We ran HSE06 on the (100) surface of BaCu2Si (space group Pmmn) (4.2 Å film) (remark: doubtful: it includes the strain energy of another functional's geometry) and found that its γ_surf is 0.83 J m-2.

We ran r²SCAN+rVV10+SOC on a neutral vacant Pb site (VPb) in monoclinic HgPb₂Br₄ (space group C2/m) (35-atom cell, μi = μi(pure element)) (remark: doubtful: it includes the strain energy of another functional's geometry) and found that its defect formation energy is 1.32 eV.